{"formula": "delafossite YCuO2", "sg": "#166", "case": "mercury-on-copper substitution, site fraction 1/7", "xc": "HSE", "unit-cell edge length a [angstrom]": 3.518, "lattice parameter c [angstrom]": 17.47, "mean distance between the dopant and its 2 nearest neighbours [angstrom]": 2.234, "ΔV/V (per-atom volumes) [%]": 1.768}
{"formula": "rock-salt columbium carbide", "case": "copper-on-niobium substitution, site fraction 1/16", "xc": "r²SCAN", "unit-cell edge length a [angstrom]": 4.476, "mean distance between the dopant and its 6 nearest neighbours [angstrom]": 2.255, "ΔV/V (per-atom volumes) [%]": -0.372}